Simulation summary

regular near-interface Si-Si bond in SiO2/Si(001) after O addition (model 3), 1.6 Å into the Si from interface 1 by r²SCAN (remark: one site in one model; one charge is only metastable; the defect moves or rebonds away from this site; the same calculation in HSE06 missed its lab check) → E(+2/0) − EV, with EV of Si -0.67 eV